Simulation summary

GaTl₂Cs₃O₆ (C2/m) by r2SCAN meta-GGA -> conduction-band effective mass 0.31 mₑ
HfTa2NbN4 (P3m1), (11-20) surface, 4.5 Å film by DFT-LDA -> near-Fermi-level density of states (DOS, window half-width ≈ 0.2 eV) 0.655 states/eV per atom
InNaSi₂O₆ pyroxene(001), film thickness 7.7 Å by HSE06 hybrid DFT -> CBM depth below vacuum 3.9 eV
ZnLaPO(101) (P4/nmm), film thickness 7.3 Å by HSE06 hybrid DFT -> γ_surf 0.8 J m⁻²
Co2Pt (I41/amd), (001) surface, 5.5 Å film by N12 (remark: doubtful: it includes the strain energy of another functional's geometry) -> γ_surf 2.2 J m⁻²
Ga6Al2NP7 (Cm), neutral Al vacancy (site 2 of 2), 48-atom cell by HSE06 hybrid DFT (remark: doubtful: the moment doesn't fit the electron count, so bands are partly filled on this k-mesh) -> calculated electronic gap between occupied and empty levels 0.000 eV, net spin magnetization integrated over the cell 2 μ_B, maximum local spin moment 0.326 μ_B
Rb₂TeO₄ (I4/mmm), N at the O position (next to 2 Te), 1 out of 20 by DFT (PBEsol) -> net spin magnetization integrated over the cell 1 μ_B, maximum local spin moment 0.611 μ_B
Ga₃In₅Se₆S₂ (P3m1) by PET-OMat-S+D3(BJ) (machine-learned potential) -> elastic constant C44 8.47 GPa, Poisson's ratio (Voigt–Reuss–Hill average) 0.278
zinc-blende SnC by HSE06@PBE -> calculated maximum gap around the Fermi energy 1.470 eV, calculated electronic gap between occupied and empty levels 1.470 eV
Pt₂SnSe₆ (P-31m), free-standing 2D crystal, 2 ML by HSE06+D3 -> calculated smallest direct gap 1.999 eV
karrooite (Ti₂MgO₅) (Cmcm), Ag at the Mg position, 1 out of 6 by DFT (PBEsol) -> net spin magnetization integrated over the cell 1 μ_B, maximum local spin moment 0.430 μ_B
InZn₂Sc₃(110) (P4/mmm), film thickness 11.7 Å by HSE06 hybrid DFT -> calculated band-gap energy 0.0 eV